Simulation summary

Task: estimate the optB88-vdW result for a (100)-oriented surface of tetragonal BaAgCuSb$_{2}$ (P4/nmm) (7.1-Å-thick slab).
Answer: DOS within ~0.2 eV of E$_{F}$ 0.453 states/eV per atom

Task: estimate the PBEsol result for a neutral Ge vacancy (site 1 of 2) in Mn2FeGe3 (Cmmm) (36-atom cell).
Answer: DOS within ~0.4 eV of E$_{F}$ 0.607 states/eV per atom, spin polarisation in the vicinity of the Fermi level -16.28 % and largest local spin magnetic moment μ$_{spin}$ 2.261 μ_B

Q: What does PBEsol give for a (110)-oriented surface of cubic TaW$_{2}$Mo (F$\bar{4}$3m) (11.2-Å-thick slab)?
A: The surface energy γ is 3.35 J/m².

Task: estimate the HSE06 result for a Rh-for-Co substitution ($\mathrm{Rh_{Co}}$) in tetragonal CoSn$_{2}$ (cobalt distannide) (I4/mcm) (1 of 8 replaced).
Answer: energy of substitution -2.02 eV

Task: estimate the r2SCAN result for monoclinic MoPt$_{2}$ (C2/m).
Answer: unit cell dimension a 4.826 Å, b lattice parameter 8.317 Å, cell parameter along the c axis 2.762 Å, density ρ 17.76 g/cc, avg. NN distance r$_{NN}$ 2.731 Å and mean bond length at the Mo site for 12-fold coordination 2.773 Å

Q: What does r2SCAN give for a Zn-for-Pd substitution ($\mathrm{Zn_{Pd}}$) (15-fold site) in orthorhombic V$_{3}$Pd$_{4}$ (Cmmm) (1 of 16 replaced)?
A: The energy of substitution is -0.44 eV.

Task: estimate the r2SCAN result for B substituting for C in SrCF (C2/m) (1 in 8).
Answer: unit cell dimension a 7.273 Å, b lattice parameter 4.081 Å, cell parameter along the c axis 7.206 Å, average nearest-neighbor distance at the doped site 1.366 Å and volumetric strain based on volume per atom 0.197 %

Q: What does PBEsol give for orthorhombic MgAgO$_{2}$ (Cmmm)?
A: The enthalpy of formation is -1.43 eV/atom.

Task: estimate the GAM result for a neutral Rh vacancy defect ($\mathrm{Vac_{Rh}}$) (next to 6 Mg and 2 Sn) in monoclinic Mg$_{5}$Rh$_{6}$Sn (C2/m) (36-atom supercell, elemental reference states) (remark: doubtful: it includes the strain energy of another functional's geometry).
Answer: E$_{form}$ 2.26 eV

Task: estimate the r2SCAN result for the (10-10) surface of wurtzite CdTe (P63mc) (11.9 Å film).
Answer: avg. NN distance r$_{NN}$ 2.791 Å, slab thickness between the outermost nuclei 9.904 Å and shortest interatomic distance 2.720 Å

Q: What does LDA give for Sc3In2AlN6 (P2/m) (remark: doubtful: it includes the strain energy of another functional's geometry)?
A: The enthalpy of formation is -1.33 eV/atom.

Task: estimate the r2SCAN-L result for a neutral Pt vacancy defect ($\mathrm{Vac_{Pt}}$) (site 1 of 3) in tetragonal Sr$_{2}$CaPt$_{4}$Ga$_{3}$ (P$\bar{4}$m2) (30-atom supercell, elemental reference states) (remark: doubtful: it includes the strain energy of another functional's geometry).
Answer: E$_{form}$ 1.45 eV

Task: estimate the PBEsol result for monoclinic InBNP (Cm) (remark: without LO-TO splitting).
Answer: highest optical phonon frequency at Γ 1154 cm-1

Q: What does PET-OMAD-S (machine-learned potential) give for tetragonal Ag$_{2}$ClI (I$\bar{4}$2d)?
A: The B$_{0}$ is 35 GPa.

Task: estimate the vdW-DF3-opt1 result for monoclinic Hf$_{2}$Mo$_{3}$Ge$_{4}$ (P2$_{1}$/c).
Answer: DOS within ~0.4 eV of E$_{F}$ 0.636 states/eV per atom

Q: What does HSEsol give for cubic Co$_{2}$AlGa (Fm$\bar{3}$m)?
A: The DOS within ~0.4 eV of E$_{F}$ is 0.278 states/eV per atom.